Computed values

1. AlCl(OSiH3) + Cl⁺ + 2e⁻ channel in the electron ionization of gas-phase AlCl2(OSiH3): ωB97M-V//ωB97X-D3(BJ) (remark: not checked against measurements) thermochemical threshold Eth(0 K) 18.07 eV